| formula | symmetry | case | functional | remark | result |
|---|---|---|---|---|---|
| bare amorphous HfO2 surface | - | etch step CH3F(g) → CH3 (on 1 O) + F (on 1 Hf) (CH3F breaking its C-F bond), 1.19 nm² slab cell | r2SCAN+rVV10 | one patch of a glass that a learned potential made | Bader charge of the reacting Hf atom at the transition state 2.65 e; Bader charge of the reacting O atom at the transition state -1.30 e; Bader charge of the reacting C atom at the transition state 0.17 e; Bader charge of the reacting F atom at the transition state -0.69 e |
| bare Ru(0001) | - | reaction Ti(NMe2)4 → Ti(NMe2)3* + NMe2* (Ti(NMe2)4 = tetrakis(dimethylamido)titanium) at a full inhibitor layer of acetylacetone (enol) (bound by Hacac → C5H7O2* + ½ H2; 2.5 per nm²), 1.57 nm² cell | optB88-vdW//r2SCAN+rVV10 | not checked against measurements; from a constrained structure, not a true saddle; the inhibitors move aside, over an unknown barrier | ETS − E(separated reactants) 1.28 eV; ETS − EIS, with the adsorbed state as initial state (IS) 2.40 eV; ETS(inhibited) − ETS(uninhibited), each at its best site 3.56 eV |
| the gas-phase oxidative addition Ir(MeCp) + CH4 → IrH(MeCp)(CH3) | - | - | PW6B95-D3(BJ)//ωB97X-D3(BJ) | the same calculation in ωB97M-V missed its lab check on transition metals' reaction enthalpies; strong spin-orbit coupling is left out | ΔH of reaction at 298 K -209.0 kJ mol⁻¹ |
| bare Mo(110) | - | reaction MoCl5 → MoCl4* + Cl* at a full inhibitor layer of CF3COOH (bound by CF3COOH → C2OF3* + O* + ½ H2; 3.9 per nm²), 1.54 nm² cell, gas at 10 Pa | transition-state theory on r2SCAN+rVV10 | not checked against measurements; from a constrained structure, not a true saddle; the inhibitors move aside, over an unknown barrier; with estimated vibrations | log10 of the frequency factor for reaction of the adsorbed molecule in s⁻¹ at 400 °C 12.0; log10(k/s⁻¹) from the adsorbed state at 400 °C 12.5; base-10 logarithm of the per-site forward rate in s⁻¹ at 400 °C, assuming no reverse reaction 3.7 |
| [Ta(C5H7O2)(OH)4] in aqueous solution | - | octahedral, singlet, ligand bound by 2 carbonyl O; ligand, in any protonation state: acetylacetonate | ωB97M-V/SMD//B3LYP-D4 with no outer waters | - | lowest Wiberg bond order from Ta to the ligand's carbonyl O 0.42; highest Wiberg bond order from Ta to the ligand's carbonyl O 0.49; smallest WBI between Ta and coordinated OH⁻ 0.84; highest Wiberg bond index (WBI) between Ta and a hydroxide ligand 0.93 |
| defect complex of Al_Ga and F near the interface of amorphous Al2O3 on amorphous InGaZnO4 | - | 6.3 Å from interface 1 on the amorphous InGaZnO4 side | HISS | one site in one model; not checked against measurements | ΔE_pass relative to F2 molecules, EF at mid-gap of a-InGaZnO4 (negative = exothermic) -1.34 eV; energy change on passivation from HF, evolving 1/2 H2, with the Fermi level at midgap of amorphous InGaZnO4 (exothermic < 0) 1.71 eV |
| Na–I pair (neutral atoms, isolated) | - | zero of energy at infinitely separated atoms, lowest electronic state obtained | scalar-relativistic CCSD(T) | not checked against measurements | V(r = 0.6 Å) 657.8 eV; V(r = 0.7 Å) 410.8 eV; V(r = 0.8 Å) 256.3 eV; V(r = 0.9 Å) 159.0 eV; V(r = 1 Å) 100.3 eV; V(r = 1.1 Å) 65.13 eV |
| diamond cubic Si | Fd-3m | Al–vacancy pair (Al_Si–v_Si), charge 0, spin 1/2, about C2h symmetry, nucleus: Al with 6 Si at 2.75 to 2.80 Å, part of the defect, 2.75 Å from the atom with the most spin | DFT-HSE06 | sensitive to the k-mesh | e²qQ/h of ²⁷Al 1.98 MHz; EFG asymmetry parameter η 0.32; spin density integrated over the atom's Voronoi cell 0.011 electrons; integrated s spin density inside the atomic PAW sphere -0.009 electrons; Np↑ − Np↓ in the atom's PAW sphere -0.011 electrons; d-projected spin magnetization within the atom's PAW sphere 0.011 electrons |